- trigonal ordered Ga₀.₅Al₀.₅P in P3m1, no. 156, lattice fixed to that of GaAlAs₂: DFT-PBE (remark: without LO-TO splitting) highest phonon wavenumber at q = 0 (without LO–TO splitting) 362 cm⁻¹
- monoclinic AgAlSSe in Cc, no. 9: PET-OMat-S (machine-learned potential) V/N 23 A^3/atom
- tetragonal RbFeBr₄ in P4/mmm, no. 123: DFT-r2SCAN cell length a 5.070 Å, length of lattice vector c 8.309 Å, density 3.584 g/cm3, mean nearest-neighbour distance 2.750 Å
- orthorhombic MgAgN in Pnma, no. 62, uniaxially strained by +1.6% along [100]: r²SCAN+rVV10 density of electronic states g(E) within roughly 0.4 eV on either side of the Fermi level 0.147 states/eV per atom
- RuPtCu2Al8 in C2, -0.5% biaxial strain in the (001) plane: DFT-PBE V/N 15 A^3/atom
- cubic copper(II) gallate (CuGa₂O₄) in Fd3̄m, no. 227, lattice fixed to that of CuRh₂O₄: DFT (LDA) density of electronic states g(E) within roughly 0.4 eV on either side of the Fermi level 0.509 states/eV per atom, spin polarization around the Fermi energy -56.99 %, highest spin moment of any atom 0.535 μ_B
- TlGaSSe, 2D form: DFT (LDA) (remark: doubtful) electron affinity χ 5.5 eV
- WCo in R-3m: DFT-r2SCAN (remark: doubtful: it includes the strain energy of another functional's geometry) formation energy 0.4 eV per atom
- orthorhombic CdZn₂Te₃ in C222₁, no. 20, biaxially strained by +2.25% in the (100) plane: DFT-PBE CBM effective mass 0.06 mₑ
- monoclinic ordered Mg₀.₃₇₅Zn₀.₆₂₅O in Pm, no. 6, ordered Pm structure with 54% unlike-atom pairs: HSE06@PBE calculated band gap 3.5 eV
- monoclinic Bi₃SbTe₆ in Pm, no. 6: HSE06@PBE calculated band gap 0.5 eV
- monoclinic yttrium tantalate (YTaO₄) in P2₁, no. 4, biaxially strained by +1% in the (001) plane: PET-OMat-S+D3(BJ) (machine-learned potential) E(ε) − E(0) 2.627 meV atom⁻¹, average in-plane stress (tensile positive) 3.482 GPa
- trigonal WSTe in P3̄m1, no. 164: LAK calculated direct band gap 1.741 eV
- orthorhombic HfTa₂C₃ in Immm, no. 71, biaxially strained by -1.5% in the (001) plane: PW91 V/N 11 A^3/atom
- HfZrSnS₆, 2D form, ε_biax = -1.2% in plane: DFT-PBEsol E_vac − E_VBM 6.6 eV
- LaPb2TaO6 in R-3: DFT-PBE (remark: doubtful) hole conductivity effective mass (directional harmonic mean) 0.781 mₑ